- Ni2ZnGe3 (space group C2221), (101) surface, no spin: DFT (r2SCAN) work function 4.7 eV
- MnCo6Ni6B (space group R-3), (10-10) surface: DFT (r2SCAN) work function 4.5 eV
- hafnium tungsten boride (HfW2B3) (space group Pnma), (2 3 0) surface: DFT (r2SCAN) work function 4.4 eV
- PdZr2N3 (space group P21/m), (10-2) surface: DFT (r2SCAN) work function 4.6 eV
- scandium indium telluride (Sc3In2Te6) (space group C2/m), (0 0 1) surface: r2SCAN+rVV10 work function 4.4 eV
- Hf4SbN4Te (space group P2/m), (2 0 -1) surface: DFT (r2SCAN) work function 4.8 eV
- Pt2GeSi (space group P2_1/m), (0 0 1) surface: DFT (r2SCAN) work function 4.7 eV
- Ac-Cu-Bi compound AcCuBi2 (space group I4/mmm), (1 0 1) surface: r2SCAN+rVV10 work function 4.1 eV
- Nb-Pd compound NbPd3 (space group P6_3/mmc), (20-21) surface: DFT (PBEsol) work function 4.9 eV
- Li4Zr9N12 (space group C2/m), (001) surface: DFT (r2SCAN) work function 1.3 eV
- tungsten aluminum boride (W2AlB2) (space group Cmmm), (0 4 1) surface: DFT (r2SCAN) work function 4.7 eV
- yttrium hafnium nitride (Y9Hf10N20) (space group P-3m1), (0001) surface: DFT (r2SCAN) work function 4.7 eV
- Sr3NTe (space group Pm-3m), (2 1 1) surface: DFT (PBEsol) work function 2.5 eV
- L11 PtCu, (01-15) surface: DFT (r2SCAN) work function 5.0 eV
- TiWC2 (space group P63/mmc), (10-12) surface: DFT (r2SCAN) work function 4.1 eV
- InGeTe2 (space group R-3m), (10-17) surface: r2SCAN+rVV10 work function 4.5 eV
- Ca-Pd-Al compound CaPd4Al (space group P4/mmm), (1 1 0) surface: DFT (r2SCAN) work function 3.9 eV
- U-Co-Be compound U2Co3Be (space group P6_3/mmc), (11-20) surface, NM calculation: DFT (PBEsol) work function 3.9 eV
- La6Rh5 (space group Amm2), (100) surface: DFT (r2SCAN) work function 2.7 eV
- tantalum niobium boride (TaNb2B4) (space group Immm), (1 5 0) surface: DFT (r2SCAN) work function 4.5 eV
- thorium telluride (ThTe3) (space group Cmcm), (0 1 0) surface: r2SCAN+D4 work function 4.5 eV
- Ru2GeSi (space group P21), (100) surface: DFT (r2SCAN) work function 4.6 eV
- Pt-Cu-Zn compound PtCuZn2 (space group I4/mmm), (1 1 1) surface: r2SCAN+rVV10 work function 4.6 eV
- Ba2Bi (space group I4/mmm), (101) surface: DFT (PBEsol) work function 2.2 eV
- Ta-Co-Ga compound Ta2Co3Ga (space group P6_3/mmc), (11-20) surface: DFT (r2SCAN) work function 4.5 eV
- NaZr3O2N2 (space group P6_3/mmc), (0001) surface: DFT (r2SCAN) work function 3.0 eV
- zirconium zinc silicide (ZrZnSi) (space group Pnma), (1 1 2) surface: DFT (r2SCAN) work function 4.3 eV
- Fe-Rh compound FeRh (space group P4/nmm), (1 1 0) surface: DFT (r2SCAN) work function 4.7 eV
- A15 Nb3Ge (space group Pm-3n), (2 2 1) surface: DFT (r2SCAN) work function 3.8 eV
- Co-Ni compound CoNi2 (space group R-3m), (0001) surface: DFT (r2SCAN) work function 4.8 eV
- V-Tc-Ga compound VTc2Ga (space group Fm-3m), (3 3 1) surface: r2SCAN+rVV10 work function 4.6 eV
- Fe-Al compound Fe2Al (space group P-3m1), (10-11) surface: DFT (r2SCAN) work function 4.0 eV